DFT results

When H2 adsorbed on TiN(111), with a full layer of O in the places of the next N, and H on one O in three, carrying the product of O-H* + MoO2Cl2 → O-MoO2Cl* + HCl (0.93 nm² cell) is calculated with RPBE//r2SCAN+rVV10 (remark: not checked against measurements; includes a surface proton's move), the E<sub>ads</sub> of the molecule (negative = bound) is 0.35 eV. We ran CCSD(T)//ωB97X-D3(BJ) on the gas-phase ion-pair formation e⁻ + AlH3(OH2) → AlH2(OH2)⁺ + H⁻ + e⁻ (remark: not checked against measurements) and found that its thermochemical threshold at 0 K is 8.59 eV. We ran HSE06 on r2SCAN geometries on slip by 1/2[1-10] on the (111) plane in zinc sulfide ZnS (F-43m) (shuffle plane, p-type with a carrier density of 2×10²⁰ cm⁻³) (remark: not checked against measurements) and found that its unstable stacking energy, atoms relaxed only perpendicular to the fault plane is 947 mJ/m². When the reactant complex of the gas-phase reaction Mo(MeCp)(CO)(NO) + SiH3OH → MoH(OSiH3)(MeCp)(CO)(NO) (singlet; second reactant: a molecular model of a lone silanol, in its smallest model; surface modeled: silica) is calculated with ωB97X-D3(BJ), the interatomic distance R(H-O) for the bond cleaved during the reaction is 0.96 Å, the H-O Mayer bond order (bond broken by the reaction) is 0.94, the Mo-H bond distance (bond that forms during the reaction) is 3.59 Å, the Mayer bond order of the Mo–H bond formed in the reaction is 0.00, the Mo-O bond distance (bond that forms during the reaction) is 3.38 Å and the Mayer bond order of the Mo–O bond formed in the reaction is 0.00. When the vacancy–N complex (VGa–NO) in monoclinic Ga<sub>2</sub>O<sub>3</sub> (charge +3, spin 1/2, on the Ga site with 4 O at a mean 1.84 Å and the O site with 3 Ga at a mean 1.91 Å, about Cs symmetry, nucleus: O with 3 Ga at 1.86 to 1.92 Å, 3.89 Å from the atom with the most spin) is calculated with HSE06, the ¹⁷O principal hyperfine coupling constant (smallest in magnitude) is -6.37 MHz, the principal component of A(¹⁷O) with the second-largest magnitude is -6.38 MHz, the ¹⁷O A-tensor eigenvalue of largest magnitude is -10.8 MHz and the core-polarisation term of the isotropic ¹⁷O HFCC is 0.98 MHz. When the reaction O-H* + Ru(tmm)(CO)3 → O-Ru(CO)3(tmm·H)* (Ru(tmm)(CO)3 = tricarbonyl(trimethylenemethane)ruthenium) at a full inhibitor layer of butylphosphonic acid (bound by BuPO3H2 + OH* → PC4H10O3* + H2O; 3.3 per nm²) on non-crystalline HfO<sub>2</sub> with 6.7 surface OH groups per square nanometer (at a gas pressure of 10 Pa, in a 1.19 nm² simulation cell) is calculated with transition-state theory on r2SCAN+rVV10 (remark: not checked against measurements; a higher saddle may lie on the way; from a constrained structure, not a true saddle; one patch of a glass that a learned potential made; the product can fall back, so it assumes a further step that takes 1 s; with estimated vibrations), the log10 of the site-normalized net reaction rate in s⁻¹ at 150 °C, with competing channels neglected is -26.6, the log10 of the site-normalized net reaction rate in s⁻¹ at 250 °C, with competing channels neglected is -21.9 and the log10 of the site-normalized net reaction rate in s⁻¹ at 350 °C, with competing channels neglected is -19.6. When O atom transfer from adsorbed cyclo[C(CH<sub>2</sub>CH<sub>3</sub>)(O)CHCHCHCH] to the Ni(111) surface to leave adsorbed EtCp is calculated with harmonic transition-state theory on rev-vdW-DF2 (remark: this method missed its lab check on barriers), the 200 °C forward rate constant, log10(k/s⁻¹) is 9.9, the 300 °C forward rate constant, log10(k/s⁻¹) is 10.5, the 400 °C forward rate constant, log10(k/s⁻¹) is 11.0 and the common logarithm of the rate constant of the back reaction in s⁻¹ per site, at 300 °C and unit coverages is 0.8. When the gas-phase reaction SiMe(NMe2)3 + NH3 → SiMe(NH2)(NMe2)2 + HNMe2 is calculated with PBE0-D3(BJ) (remark: not checked against measurements; the barrier from the reactants' complex may be much higher), the enthalpy of activation at 298 K (one step, relative to separated reactants) is 141.3 kJ mol⁻¹ and the entropy of activation at 298 K and 1 bar (elementary step, from separated reactants) is -173 J/(mol K).